[DFT-PBEsol] BiInSb (P63/mmc): average volume per atom = 28.4 Å³/atom
[DFT (LDA)] ordered ZrTe2.5S0.5 (Pm): average volume per atom = 26.3 Å³/atom